Simulation summary

NbRb3SSeTe2 [No. 8] by optB88-vdW → average electron effective mass 1.03 m0
Ca2MgO3 [No. 164] by rev-vdW-DF2 → average electron effective mass 0.68 m0
BiAsS3 [Pnma] by DFT (PBEsol) → average electron effective mass 0.23 m0
AgZn2BO4 [I-42m] by DFT (PBEsol) → average electron effective mass 0.27 m0
CdLi2Se3SiTe [No. 8] by DFT (PBEsol) → average electron effective mass 0.18 m0
As2O8Zn3 [No. 2] by r2SCAN+D3(BJ) → average electron effective mass 0.33 m0
ZrP2O6F2 [P-3m1] by r2SCAN+D3(BJ) → average electron effective mass 1.12 m0
ordered ZnTe0.25Se0.75 [No. 166] by rVV10 → average electron effective mass 0.16 m0
1T-HfSe2 [P-3m1], sheet, 1 layer by r2SCAN+D3(BJ) → average electron effective mass 0.36 m0
2H-S2W, freestanding sheet, number of layers: 2 by rev-vdW-DF2 → average electron effective mass 0.61 m0
W4MoS6Te4 [Cm] by r2SCAN+D3(BJ) → average electron effective mass 0.80 m0
CaO2Zn [No. 152] by r2SCAN+D3(BJ) → average electron effective mass 0.40 m0